Relaxed structures from a DFT study of Al on Ga's site next to a vacancy of Ga in GaN (P63mc)

They can include metastable forms and reference structures, such as a clean host or a free molecule. Learned potentials proposed many of the starting structures, and made any amorphous part.

A periodic cell (AlGa76N78, charge -3), relaxed in HSE06:
155
Lattice="11.1438 -2.7574 5.1846 -1.592 -8.2721 10.3692 6.3679 -5.5148 -10.3692" pbc="T T T"
N 7.962 -6.438 -8.418
Ga 6.364 -7.351 -7.785
N 12.568 -7.449 -5.887
N 6.358 -7.36 -5.823
N 9.517 -7.339 -5.817
N 4.803 -4.615 -5.801
Ga 6.369 -9.193 -5.185
Ga 4.77 -6.436 -5.183
Ga 7.949 -6.435 -5.188
Ga 11.195 -6.438 -5.198
N 3.179 -3.68 -3.261
N 6.371 -9.192 -3.23
N 9.55 -9.192 -3.233
N 12.729 -9.205 -3.23
N 15.923 -9.206 -3.228
N 4.771 -6.442 -3.224
N 7.951 -6.435 -3.228
N 11.131 -6.433 -3.229
N 6.37 -3.674 -3.229
N 14.324 -6.438 -3.003
Ga 4.767 -10.118 -2.589
Ga 7.962 -10.112 -2.593
Ga 11.15 -10.108 -2.6
Ga 14.326 -10.098 -2.599
Ga 6.363 -7.355 -2.588
Ga 9.558 -7.349 -2.6
Ga 12.762 -7.34 -2.627
Ga 15.889 -7.339 -2.629
Ga 4.765 -4.595 -2.611
Ga 7.961 -4.596 -2.598
N 4.783 -4.584 -0.651
N 6.414 -12.861 -0.63
N 4.782 -10.108 -0.639
N 7.966 -10.107 -0.636
N 11.139 -10.118 -0.643
N 14.321 -10.113 -0.637
N 6.374 -7.351 -0.634
N 9.547 -7.353 -0.637
N 12.702 -7.377 -0.615
N 3.216 -7.329 -0.628
N 7.962 -4.597 -0.649
N 11.146 -4.594 -0.649
N 3.184 -1.845 -0.649
Ga 14.323 -6.436 -0.087
Ga 4.739 -11.968 -0.01
Ga 7.976 -11.951 0.006
Ga 11.149 -11.955 0.001
Ga 14.327 -11.949 0.006
Ga 6.356 -9.198 -0.001
Ga 9.557 -9.192 0.003
Ga 12.727 -9.196 0.009
Ga 4.781 -6.422 0.001
Ga 7.961 -6.433 0.002
Ga 11.145 -6.434 0.001
Ga 3.184 -3.681 -0.004
Ga 6.372 -3.671 -0.003
Ga 1.582 -0.915 -0.011
N 9.546 -14.696 1.934
N 11.137 -11.953 1.931
N 14.336 -11.955 1.94
N 6.374 -3.684 1.93
N 9.546 -3.687 1.931
N 4.788 -11.951 1.958
N 7.968 -11.948 1.962
N 3.19 -9.186 1.956
N 6.368 -9.192 1.957
N 9.556 -9.195 1.96
N 12.731 -9.209 1.969
N 1.593 -6.436 1.951
N 4.78 -6.427 1.957
N 7.96 -6.439 1.955
N 11.139 -6.433 1.96
N 3.189 -3.675 1.954
Ga 6.365 -12.868 2.586
Ga 9.568 -12.872 2.604
Ga 4.762 -10.12 2.582
Ga 7.96 -10.112 2.593
Ga 11.145 -10.139 2.619
Ga 14.325 -10.134 2.613
Ga 3.187 -7.362 2.583
Ga 6.366 -7.353 2.591
Ga 9.553 -7.355 2.596
Ga 12.739 -7.359 2.58
Ga 1.6 -4.6 2.59
Ga 4.792 -4.582 2.607
Ga 7.96 -4.586 2.593
Ga 11.127 -4.586 2.611
Ga 3.198 -1.829 2.604
Ga 6.379 -1.832 2.647
Ga 12.733 -12.881 2.668
N 14.501 -15.725 4.483
N 6.376 -12.865 4.548
N 12.692 -12.628 4.499
N 4.77 -10.112 4.547
N 7.949 -10.11 4.548
N 3.179 -7.36 4.544
N 6.366 -7.36 4.547
N 12.743 -7.374 4.543
N 1.594 -4.597 4.547
N 7.958 -4.606 4.542
N 9.584 -12.837 4.56
N 1.58 -10.079 4.557
N 11.107 -10.121 4.573
N 9.544 -7.355 4.55
N 4.763 -4.632 4.553
N 11.158 -4.638 4.556
Ga 4.776 -11.956 5.18
Ga 7.979 -11.958 5.178
Al 11.169 -11.958 5.167
Ga 14.283 -11.984 5.171
Ga 3.169 -9.198 5.177
Ga 6.36 -9.197 5.179
Ga 9.543 -9.191 5.186
Ga 12.734 -9.226 5.171
Ga 11.152 -6.45 5.182
Ga 1.589 -6.437 5.178
Ga 4.768 -6.442 5.182
Ga 7.957 -6.421 5.181
Ga 3.201 -3.664 5.172
Ga 6.376 -3.631 5.172
Ga 9.545 -3.636 5.173
N 7.958 -11.948 7.136
N 11.133 -11.937 7.086
N 3.181 -9.194 7.138
N 6.365 -9.192 7.133
N 9.544 -9.187 7.142
N 1.589 -6.436 7.134
N 4.772 -6.442 7.138
N 7.958 -6.435 7.137
N 11.149 -6.444 7.14
Ga 12.726 -12.902 7.721
Ga 9.569 -12.871 7.757
Ga 1.581 -10.12 7.762
Ga 4.773 -10.11 7.777
Ga 7.957 -10.112 7.775
Ga 11.143 -10.125 7.758
Ga 3.179 -7.356 7.774
Ga 6.368 -7.353 7.774
Ga 9.551 -7.35 7.774
Ga -0.017 -7.347 7.794
N 4.78 -10.105 9.723
N 7.957 -10.109 9.722
N 11.139 -10.107 9.718
N 3.196 -7.355 9.72
N 6.374 -7.355 9.721
N 9.553 -7.35 9.723
Ga 7.963 -11.949 10.366
Ga 11.142 -11.945 10.372
Ga 3.181 -9.192 10.368
Ga 6.369 -9.188 10.392
Ga 9.55 -9.19 10.367
N 11.132 -11.944 12.33
N 6.369 -9.189 12.318
N 9.558 -9.184 12.3
Ga 7.95 -10.106 13.017
